Simulation summary

According to DFT-r2SCAN, Sc2Pd5Pt (Pbam) has a maximum ρλ over the transport axes of 14.1 ×10⁻¹⁶ Ω m².

At the DFT-r2SCAN level, MgCo2Ga (#123) shows a maximum ρλ over the transport axes of 26.2 ×10⁻¹⁶ Ω m².

At the DFT-r2SCAN level, CoNiP2 (Pmc21) shows a maximum ρλ over the transport axes of 16.7 ×10⁻¹⁶ Ω m².

According to DFT-r2SCAN, Mg6NiPd5 (#65) has a maximum ρλ over the transport axes of 13.8 ×10⁻¹⁶ Ω m².

According to DFT-r2SCAN, ZnGa5Al2 (#2) has a maximum ρλ over the transport axes of 7.53 ×10⁻¹⁶ Ω m².

According to DFT-r2SCAN, NaLi5Sn4 (#160) has a maximum ρλ over the transport axes of 38.4 ×10⁻¹⁶ Ω m².

At the DFT-r2SCAN level, La2Pd4GaAs3 (P-4m2) shows a maximum ρλ over the transport axes of 24.8 ×10⁻¹⁶ Ω m².

According to DFT-r2SCAN, La2InSi2 (#55) has a maximum ρλ over the transport axes of 65.9 ×10⁻¹⁶ Ω m².

At the DFT-r2SCAN level, HoPdGe (#59) shows a maximum ρλ over the transport axes of 40.7 ×10⁻¹⁶ Ω m².

At the DFT-r2SCAN level, Sc4InN3 (#194) shows a maximum ρλ over the transport axes of 263 ×10⁻¹⁶ Ω m².

At the DFT-r2SCAN level, In5Ga (#65) shows a maximum ρλ over the transport axes of 8.84 ×10⁻¹⁶ Ω m².

At the DFT-r2SCAN level, Sr2Au3Sb (Fmmm) shows a maximum ρλ over the transport axes of 343 ×10⁻¹⁶ Ω m².

At the DFT-r2SCAN level, SrRhGa2 (#62) shows a maximum ρλ over the transport axes of 70.3 ×10⁻¹⁶ Ω m².

According to DFT-r2SCAN, CaPt2AlSn (#129) has a maximum ρλ over the transport axes of 31.1 ×10⁻¹⁶ Ω m².

At the DFT-r2SCAN level, Ba2RhGa3 (P63/mmc) shows a maximum ρλ over the transport axes of 19.4 ×10⁻¹⁶ Ω m².

According to DFT-r2SCAN, Nb3AsSe3 (P63/m) has a maximum ρλ over the transport axes of 59.5 ×10⁻¹⁶ Ω m².

According to DFT-r2SCAN, TiNbC2 (#166) has a maximum ρλ over the transport axes of 10.3 ×10⁻¹⁶ Ω m².

According to DFT-r2SCAN, Ti3P (#82) has a maximum ρλ over the transport axes of 42.6 ×10⁻¹⁶ Ω m².

According to DFT-r2SCAN, Ca8Ir2Sn (#5) has a maximum ρλ over the transport axes of 62.5 ×10⁻¹⁶ Ω m².

At the DFT-r2SCAN level, Zr6MnAl2 (#189) shows a maximum ρλ over the transport axes of 29.7 ×10⁻¹⁶ Ω m².

At the DFT-r2SCAN level, CrMn2AlC (#123) shows a maximum ρλ over the transport axes of 22.8 ×10⁻¹⁶ Ω m².

According to DFT-r2SCAN, Mn2Fe2Ni2GaAl (#115) has a maximum ρλ over the transport axes of 13.7 ×10⁻¹⁶ Ω m² and a transport spin polarization P_t of 14 %.

At the DFT-r2SCAN level, Cu3Se2Cl2 (P2/m) shows a maximum ρλ over the transport axes of 72.6 ×10⁻¹⁶ Ω m² and a transport spin polarization P_t of -24 %.

At the DFT-r2SCAN level, TaW5 (Cmmm) shows a maximum ρλ over the transport axes of 12.5 ×10⁻¹⁶ Ω m².

According to DFT-r2SCAN, Fe4GeAs3 (#6) has a maximum ρλ over the transport axes of 59.1 ×10⁻¹⁶ Ω m².

According to r²SCAN+rVV10, BiSbAs (C2/m) has a maximum ρλ over the transport axes of 87.2 ×10⁻¹⁶ Ω m².

According to DFT-r2SCAN, HfIrPt (#63) has a maximum ρλ over the transport axes of 14.5 ×10⁻¹⁶ Ω m².

At the DFT-r2SCAN level, YSc2Mg (#123) shows a maximum ρλ over the transport axes of 51.7 ×10⁻¹⁶ Ω m².

At the DFT-r2SCAN level, TiNi12Al3 (#123) shows a maximum ρλ over the transport axes of 27.9 ×10⁻¹⁶ Ω m² and a transport spin polarization P_t of 8 %.

At the DFT-r2SCAN level, Sc2In (P-62m) shows a maximum ρλ over the transport axes of 62.4 ×10⁻¹⁶ Ω m² and a transport spin polarization P_t of 37 %.

At the DFT-r2SCAN level, Ta2V2C3 (#12) shows a maximum ρλ over the transport axes of 14.7 ×10⁻¹⁶ Ω m².

According to DFT-r2SCAN, NbVRhPt (#47) has a maximum ρλ over the transport axes of 13.2 ×10⁻¹⁶ Ω m².